Computed values

Calculations on the ionizing electron–Si(NSi2H6) collision yielding neutral Si, a rearranged NSi2H6 cation and 2 free electrons in the gas phase with B2GP-PLYP-D3(BJ)//ωB97X-D3(BJ) (remark: not checked against measurements) yield a thermodynamic threshold (T = 0 K) of 10.27 eV.
With PBE0-D3(BJ)//ωB97X-D3(BJ), we obtain for the gas-phase dissociative electron attachment e⁻ + MoCl5(NMe3) → MoCl4(NMe3) + Cl⁻ (remark: not checked against measurements) a thermodynamic threshold (T = 0 K) of -1.94 eV.
Calculations on the dissociative attachment process e + SiH2I → I⁻ + SiH2 in the gas phase with CCSD(T)//ωB97X-D3(BJ) (remark: not checked against measurements) yield a thermodynamic threshold (T = 0 K) of -0.75 eV.
Calculations on the appearance of Cl⁺ from gaseous CH3CCl3 under electron impact (co-products: CH3CCl2 + 2 e⁻) (parent molecule: 1,1,1-trichloroethane) with r²SCAN-D4//ωB97X-D3(BJ) yield a thermodynamic threshold (T = 0 K) of 15.96 eV.
Calculations on the gas-phase dissociative ionization e⁻ + MoOCl(NEt2) → MoO(NEt2) + Cl⁺ + 2 e⁻ with ωB97M-V//ωB97X-D3(BJ) (remark: not checked against measurements; a ground state's spin is unsure) yield a thermodynamic threshold (T = 0 K) of 17.47 eV.
Calculations on the gas-phase ion-pair formation e⁻ + WF5(SMe) → WF4(SMe)⁺ + F⁻ + e⁻ with B2GP-PLYP-D3(BJ)//ωB97X-D3(BJ) (remark: not checked against measurements) yield a thermodynamic threshold (T = 0 K) of 9.19 eV.
Calculations on the dissociative attachment process e + CH3Br → Br⁻ + CH3 in the gas phase with r²SCAN-D4//ωB97X-D3(BJ) (remark: not checked against measurements) yield a thermodynamic threshold (T = 0 K) of -0.51 eV.
With PBE0-D3(BJ)//ωB97X-D3(BJ), we obtain for the gas-phase electron-impact dissociative ionization FeCl(CO) + e⁻ → CO⁺ + FeCl + 2e⁻ (remark: not checked against measurements; a ground state's spin is unsure) a thermodynamic threshold (T = 0 K) of 15.67 eV.
With ωB97M-V//ωB97X-D3(BJ), we obtain for the gas-phase dissociative electron attachment e⁻ + MeCpH → MeCp⁻ + H (parent molecule: 1-methylcyclopentadiene) (remark: not checked against measurements) a thermodynamic threshold (T = 0 K) of 1.78 eV.
Calculations on the appearance of Cl⁺ from gaseous RhCl(OH) under electron impact (co-products: Rh(OH) + 2 e⁻) with B2GP-PLYP-D3(BJ)//ωB97X-D3(BJ) (remark: not checked against measurements) yield a thermodynamic threshold (T = 0 K) of 16.35 eV.
Calculations on the appearance of Cl⁺ from gaseous IrCl(NH2) under electron impact (co-products: Ir(NH2) + 2 e⁻) with CCSD(T)//ωB97X-D3(BJ) (remark: not checked against measurements; a ground state's spin is unsure; spin-contaminated) yield a thermodynamic threshold (T = 0 K) of 16.80 eV.
With B2GP-PLYP-D3(BJ)//ωB97X-D3(BJ), we obtain for the gas-phase dissociative ionization e⁻ + Ru(dmae)2 → Ru(dmae) + dmae⁺ (rearranged) + 2 e⁻ (dmae: 2-dimethylaminoethoxo) (remark: not checked against measurements; a ground state's spin is unsure; spin-contaminated) a thermodynamic threshold (T = 0 K) of 10.10 eV.
With CCSD(T)//ωB97X-D3(BJ), we obtain for the process e⁻ + Zr(SH) → Zr⁻ + SH (DEA, gas phase) (remark: not checked against measurements; a ground state's spin is unsure; an atom's spin-orbit lowering may be too small; the neutral has a lower form) a thermodynamic threshold (T = 0 K) of 3.00 eV.
With r²SCAN-D4//ωB97X-D3(BJ), we obtain for the gas-phase ion-pair formation e⁻ + InBr3(C2H4) → InBr3⁻ + C2H4⁺ + e⁻ (remark: not checked against measurements) a thermodynamic threshold (T = 0 K) of 8.16 eV.
Calculations on the gas-phase dissociative electron attachment e⁻ + GeCl3(NHMe) → GeCl2(NHMe)⁻ + Cl with PBE0-D3(BJ)//ωB97X-D3(BJ) (remark: not checked against measurements) yield a thermodynamic threshold (T = 0 K) of 0.82 eV.
Calculations on the gas-phase electron-impact dissociative ionization CH2CHO + e⁻ → CHCHO⁺ (rearranged) + H + 2e⁻ (parent molecule: vinoxy radical) with CCSD(T)//ωB97X-D3(BJ) (remark: not checked against measurements) yield a thermodynamic threshold (T = 0 K) of 11.08 eV.
Calculations on the gas-phase dissociative ionization e⁻ + W(CO)4(PH3) → W(CO)4 + PH3⁺ + 2 e⁻ with B2GP-PLYP-D3(BJ)//ωB97X-D3(BJ) (remark: not checked against measurements) yield a thermodynamic threshold (T = 0 K) of 11.47 eV.
Calculations on the gas-phase dissociative electron attachment e⁻ + SiI(NMe2)2 → SiI(NMe2) + NMe2⁻ with PBE0-D3(BJ)//ωB97X-D3(BJ) (remark: not checked against measurements) yield a thermodynamic threshold (T = 0 K) of 1.66 eV.
With ωB97M-V//ωB97X-D3(BJ), we obtain for the gas-phase dissociative electron attachment e⁻ + Sn(NHMe)(NEtMe) → Sn(NHMe)⁻ + NEtMe (remark: not checked against measurements) a thermodynamic threshold (T = 0 K) of 2.06 eV.
Calculations on dissociative electron ionisation of an isolated HfCl(OH)3 molecule into HfCl(OH)2⁺, neutral OH and 2 outgoing electrons with ωB97M-V//ωB97X-D3(BJ) (remark: not checked against measurements) yield a thermodynamic threshold (T = 0 K) of 12.57 eV.
With B2GP-PLYP-D3(BJ)//ωB97X-D3(BJ), we obtain for electron ionization of gaseous InS with loss of a neutral sulfur atom to leave In⁺ + 2e⁻ (remark: not checked against measurements) a thermodynamic threshold (T = 0 K) of 8.77 eV.
Calculations on the gas-phase dissociative ionization e⁻ + IrCp(CO)(SMe2) → Ir(CO)(SMe2)⁺ + Cp + 2 e⁻ with r²SCAN-D4//ωB97X-D3(BJ) (remark: not checked against measurements; a ground state's spin is unsure) yield a thermodynamic threshold (T = 0 K) of 10.79 eV.
With PBE0-D3(BJ)//ωB97X-D3(BJ), we obtain for the gas-phase dissociative electron attachment e⁻ + AlMe(SMe) → Al(SMe)⁻ + CH3 (remark: not checked against measurements) a thermodynamic threshold (T = 0 K) of 1.35 eV.
Calculations on the dissociative attachment process e + GaHFCl → F⁻ + GaHCl in the gas phase with PBE0-D3(BJ)//ωB97X-D3(BJ) (remark: not checked against measurements) yield a thermodynamic threshold (T = 0 K) of 2.05 eV.